First-principles data

1. Co on an interfacial Si site (coherent interface, C54 TiSi₂(001) / O-terminated α-quartz SiO₂(0001)), one solute atom per 0.59 nm², matched at 1:1 surface cells, rotated by 0.1°, SiO2 strained by -2.9% and -3.4%, with a the shortest axis and c the longest: r2SCAN (remark: not checked against measurements; an idealized interface, with no sites tried inside the SiO2; may depend strongly on the coverage; the host has moments that may be an artifact; the conductor would break within itself first; the fracture surfaces are metastable; the bare oxygen-rich face may have a lower form) fracture-surface segregation energy of a substitutional solute relative to bulk TiSi₂, solute on the TiSi₂ side (negative if bound) -2.31 eV